Calculated properties

Zr2InN (R-3m), on the lattice of Ti2InN; DFT (r2SCAN); density of states within about 0.2 eV of the Fermi energy 0.298 states/eV per atom; mean Fermi speed 5.124 10⁵ m/s; direction-averaged Drude plasma frequency 4.286 eV; intraband plasma energy for polarisation parallel to the basal plane 4.403 eV; unscreened plasma frequency along c 4.040 eV; direction-averaged resistivity scaling figure of merit (ρ0λ) 17.17 10⁻¹⁶ Ω m²
ordered Sn0.5Ge2.5Pb (R3m, #160); WC; computed VBM–CBM gap 0.00 eV
CsKO2Cl (Cm, #8); HSEsol+SOC; density of states within about 0.2 eV of the Fermi energy 0.801 states/eV per atom
sodium beryllium arsenide NaBeAs (P63/mmc, #194); DFT (LDA); static dielectric constant 12.3
YPd5Ga intermetallic (P4/mmm, #123), at the lattice parameters of YPd5Si; DFT (r2SCAN); average nearest-neighbor distance 2.590 Å; average nearest-neighbor distance at the 8-coordinate Ga site 2.491 Å
copper hafnium nitride CuHf3N4 (Pm-3m, #221); DFT (PBEsol); room-temperature resistivity 13.2 μΩ·cm
Ca3PCl3 (Cmmm, #65); DFT (PBEsol); formation enthalpy -2.08 eV atom⁻¹
NbPt (Pmma), -0.8% uniaxial strain along [001]; DFT (r2SCAN); cell volume per atom 16.2 Å³/atom
ordered Ba0.75Sr0.25GaSi (P-6m2, #187); HISS; computed VBM–CBM gap 0.00 eV
gallium aluminum nitride Ga2AlN3 (I-4m2, #119), uniaxially strained by -1.6% along [110]; PET-OMAD-S (machine-learned potential); E_strained − E_unstrained 1.424 meV atom⁻¹; uniaxial stress (tension positive) -2.562 GPa
Ti3Ru4Cu intermetallic (Pmmm, #47), at the lattice parameters of Ti3Ru4Al; DFT (LDA); density of states within about 0.2 eV of the Fermi energy 0.728 states/eV per atom
calcium platinum germanide CaPt2Ge2 (I4/mmm, #139); MACE-MPA-0 (machine-learned potential) (remark: without LO-TO splitting); highest optical phonon frequency at Γ 201 cm-1
Li2TeI3Br3 (Cm, #8); r²SCAN+D3(BJ); cell volume per atom 31.8 Å³/atom
Hg2Ag3 intermetallic (C2/m, #12); WC; density of states within about 0.2 eV of the Fermi energy 0.262 states/eV per atom
IrAlCu2 intermetallic (P4mm, #99); DFT (PBEsol); incompressibility 194 GPa
CaCdBi2S4Br2 (C2/m, #12); DFT (r2SCAN); ρ_calc 5.378 g/cc; average nearest-neighbor distance 2.669 Å; a-axis lattice constant 13.13 Å; cell length b 4.060 Å; unit cell dimension c 9.946 Å; lattice parameter β (conventional cell) 90.11 degrees
Y3FeSb (Pm-3m); HSEsol; cell volume per atom 25.2 Å³/atom
BaCdOSe (P63mc, #186), +1.5% biaxial strain parallel to (0001); DFT (PBEsol) (remark: without LO-TO splitting); highest optical phonon frequency at Γ 495 cm-1
LiCo2GaSe4 (I-42m); hybrid DFT (HSE06); cell volume per atom 22.9 Å³/atom
Ti2NbFe2Pd (I4/mmm); MACE-MPA-0 (machine-learned potential); formation enthalpy -0.34 eV atom⁻¹
ordered K1.5Li0.5O (Ibam, #72); SevenNet-l3i5 (machine-learned potential); cell volume per atom 20.6 Å³/atom
Al6P5As (C222, #21), +2.4% strain along [010], no Poisson relaxation; DD-r²SCANH; computed VBM–CBM gap 2.35 eV
Mg3BN3 (P4/mmm, #123); DFT (PBEsol); computed smallest valence-to-conduction band gap at the same k-point 0.406 eV
HfZr2SiO8 (I-42m, #121); SevenNet-0 (machine-learned potential); shear modulus (VRH average) 38.32 GPa; VRH-averaged elastic modulus E 108.5 GPa; single-crystal elastic constant C11 292.2 GPa; single-crystal elastic constant C12 233.5 GPa; single-crystal elastic constant C13 137.1 GPa; single-crystal elastic constant C33 323.3 GPa